Computed values

Crystal & Case & Functional & Remark & Result \\
\hline
adsorbate-free Rh(111) & etch step CHF3(g) → CHF2 (on 1 Rh) + F (on 1 Rh) (CHF3 breaking its C-F bond), A = 0.99 nm² per surface cell & r2SCAN+rVV10 & r2SCAN+rVV10's magnetism here may be an artefact & zero-point energy contribution to the activation energy from the adsorbed state -0.14 eV; ZPVE correction to the saddle-point energy relative to isolated reactants -0.13 eV; zero-point energy change upon adsorption prior to reaction 0.01 eV; reaction ZPE change, ΔZPE_rxn (product minus separated reactants) -0.07 eV \\
theta-Al2O3 (100) slab model (space group C2/m, 6 cation layers, no substrate) & 11.8 × 2.9 × 5.6 Å cell setting, 2×1 lateral supercell, uptake of 3 H2O per 33 Å² of each surface & r2SCAN+rVV10 & not checked against measurements & formation energy from bulk corundum (α, R-3c) and free H2O molecules at 0 K 25.5 meV per cation; energy of the crystal that it was cut from relative to the bulk α (corundum, R-3c) phase 76.9 meV per cation \\
gas-phase dissociative electron attachment e⁻ + Y(iPr-fmd) → Y + iPr-fmd⁻ & iPr-fmd: N,N'-diisopropylformamidinato & PBE0-D3(BJ)//ωB97X-D3(BJ) & not checked against measurements; an atom's spin-orbit lowering may be too small & thermodynamic threshold energy at 0 K 2.63 eV \\
4H-SiC(0001), with one OH on each top Si atom & etch step (*C)3Si(OH) + HF(g) + HF(g) → (*C)3SiF + HF(g) + H2O(g) (HF replacing OH, with a second HF as the proton's relay), A = 0.98 nm² per surface cell & HSE06-D3(BJ)//r2SCAN+rVV10 & r2SCAN+rVV10 missed its lab check on barriers; on the hexagonally stacked one of this polytype's two terraces & Ea from the adsorbed state 2.00 eV; saddle-point energy relative to the separated reactants 1.05 eV; reverse barrier from the adsorbed products 2.16 eV \\
(001)-oriented SrTiO3/BaZrO3 perovskite superlattice & 1 and 1 cation planes in turn, stress-free, space group Pc, pseudocubic axes a ≤ b, single domain at 0 K and fixed strain & PBEsol & the same calculation in r2SCAN+rVV10 missed its lab check; the cell is polar, so this may be a frozen ferroelectric's response; omits the quantum motion that keeps real SrTiO3 non-polar & out-of-plane εr between E = ±1 MV/cm 53.4; polarization induced by 1 MV/cm (normal to the layers, in the stiffer sense) 4.44 μC/cm²; energy density stored at 1 MV/cm (normal to the layers, in the stiffer sense) 2.18 J/cm³; polarization induced by 1 MV/cm (normal to the layers, in the softer sense) 4.85 μC/cm²; energy density stored at 1 MV/cm (normal to the layers, in the softer sense) 2.43 J/cm³ \\
amorphous SiO2 surface with an OH density of 4.1 nm⁻² & reaction [C2H3O2]* + MoF6 → F* + [C2H3O2]MoF5 at a full inhibitor layer of acetic acid (bound by AcOH + OH* → C2H3O2* + H2O; 3.4 per nm²), 1.45 nm² periodic slab, gas held at 10 Pa & transition-state theory on rev-vdW-DF2//r2SCAN+rVV10 & not checked against measurements; an unconfirmed saddle; one patch of a glass that a learned potential made; the separated products may be too high; the slab has a lower form; with estimated vibrations & log₁₀ of the net reaction rate per surface site (s⁻¹) at 250 °C, side reactions ignored -12.5; log₁₀ of the net reaction rate per surface site (s⁻¹) at 400 °C, side reactions ignored -10.0; log₁₀ of the net reaction rate per surface site (s⁻¹) at 550 °C, side reactions ignored -8.4 \\
OH-covered wurtzite CoO(0001) (5.7 bridging OH/nm²) as a model for the native oxide on Co & reaction [C2H3O2]* + Ru(tmm)(CO)3 → [C2H3O2]Ru(tmm)(CO)2* + CO (Ru(tmm)(CO)3 = tricarbonyl(trimethylenemethane)ruthenium) at a full inhibitor layer of acetic acid (bound by AcOH + OH* → C2H3O2* + H2O; 5.7 per nm²), less one molecule per cell,, 1.40 nm² periodic slab, gas held at 10 Pa & transition-state theory on HSE06-D3(BJ)//r2SCAN+rVV10 & not checked against measurements; an unconfirmed saddle; with estimated vibrations & log₁₀ of the net reaction rate per surface site (s⁻¹) at 150 °C, side reactions ignored -27.9; log₁₀ of the net reaction rate per surface site (s⁻¹) at 250 °C, side reactions ignored -22.8; log₁₀ of the net reaction rate per surface site (s⁻¹) at 350 °C, side reactions ignored -19.3 \\
monoclinic hafnium(IV) oxide & As substitutional on O (As_O), O_3c site, off-site As, defect charge -1, scattering by carriers omitted, directional average & PBEsol (partly with r2SCAN force constants) + T-matrix and Boltzmann transport & the same calculation in r2SCAN missed its lab check on dopants that give free carriers; the defect's scattering is probably a little low; the host's anharmonic force constants fit less well than usual & phonon thermal conductivity at room temperature and a defect density of 1 × 10¹⁷ cm⁻³ 13.1 W/m·K; phonon heat conductivity for 1 × 10¹⁸ defects per cubic centimetre at room temperature 13.1 W/m·K; κph (T = 300 K, n_def = 1 × 10¹⁹ cm⁻³) 12.5 W/m·K; lattice thermal conductivity at room temperature for a defect concentration of 1 × 10²⁰ cm⁻³ 9.55 W/m·K; lattice thermal conductivity at room temperature for a defect concentration of 1 × 10²¹ cm⁻³ 4.66 W/m·K \\
polar orthorhombic (Pca21) ZrO2 with Mg on 3.12% of the cation sites and compensating vacancies on 1.56% of the O sites & (001) film at -3% biaxial strain, one quasi-random Zr31MgO63 cell, uniform polarization reversal with oxygen crossing the cation planes, through Pbcm & r²SCAN & not checked against measurements & polarisation switching barrier 98.5 meV per formula unit; energy difference between the reversed and initial states at fixed dopant positions -0.1 meV per formula unit; half of the polarisation reversal 2P_s along the c-axis 63.6 μC/cm² \\
amorphous-phase In2O3 & In atom (bonded to 6 O; 3.37 Å from the defect) at interstitial H (charge +1; as a hydroxyl; nearest metals In at 2.7 Å, In at 2.7 Å, In at 2.7 Å, In at 2.8 Å and In at 2.9 Å) & LAK on r2SCAN geometries & such values missed their lab check, which had only other elements; a learned potential made the glass & ¹¹⁵In NMR quadrupolar coupling parameter C_Q -277 MHz \\
ZnO:Mg (33.3 cat%), layered hexagonal structure with the layers fixed flat & stress-free, Zn32Mg16O48 SQS supercell, one configuration & r2SCAN+rVV10 & - & volume/cation 22.21 Å³; lattice constant ratio (c/a) 1.258 \\
low-density amorphous structure of InGaZnO4 at 5.53 grams per cubic centimetre & O atom (bonded to 3 In and 1 Zn; 3.24 Å from the defect) at interstitial H (charge -1; as a hydroxyl; nearest metals Zn at 2.4 Å, Zn at 2.5 Å, Zn at 2.7 Å, In at 3.2 Å and Ga at 3.3 Å) & HSE06 on r2SCAN geometries & such values missed their lab check; a learned potential made the glass; it may ionize in a larger cell; metals trap two of the electrons, and in HSE06 such forms are almost never as stable as charge +1; includes a lasting rearrangement of the glass & C_Q (e²qQ/h) of ¹⁷O -2.82 MHz \\
near-interface Ga dangling bond backed by three N, SiO2 on the polar faces of GaN & 0.7 Å into the GaN from interface 1, the Ga face, (0001), of GaN against SiO2, total charge 0, reaction: Ga• + H2O → Ga-OH + H & LC-ωPBE & one path at one site in one model; the released atom ends up bonded, not free; an end point may not be fully relaxed; may include a change elsewhere in the stack; not checked against measurements & IS energy referenced to the separated reactants, neutral dangling bond and gas-phase H2O -1.36 eV; saddle-point energy relative to the neutral dangling bond and H2O at infinite separation 0.47 eV \\
missing O atom with H added, near the boundary of amorphous Al2O3 on amorphous SiO2 & depth in a-Al2O3 = 0.6 Å, relative to interface 1 & TASK & one site in one model; one charge is only metastable; the passivant doesn't stay bonded at the defect; includes a wider rearrangement of the stack; its depth differs with its charge; the same calculation in HSE06 missed its lab check & thermodynamic transition level ε(+2/+1) relative to the valence band maximum of amorphous Al2O3 -2.25 eV \\
vacuum-separated ZrO2 (101) slab containing 8 cation planes and constructed from the non-centrosymmetric orthorhombic structure (space group Pca2_1) & c as the polar axis, 3 O removed from each side per 37 Å² cell, 2 F added for every O removed & r2SCAN+rVV10 & not checked against measurements; includes the effect of the field from its faces' net charge; it may have no barrier to the lower form; only metastable & excess energy normalised to surface area, averaged over both sides, taking the crystal and free HF and H2O at 0 K as zero -0.774 J m-2; relative energy (references: monoclinic P21/c bulk, free HF and free H2O, 0 K) -189.1 meV per cation; reaction energy relative to the bare film per O replaced by 2 F, consuming HF and releasing H2O (negative if favorable) -2.250 eV; excess energy over the most stable geometry identified for the same slab 45 meV per cation \\
the gas-phase dissociation TaCl(OH)⁻ → TaCl + OH⁻ & - & ωB97M-V//ωB97X-D3(BJ) & not checked against measurements; includes a large, rough spin-orbit shift; a ground state's spin is unsure & ΔE of dissociation at 0 K 4.95 eV \\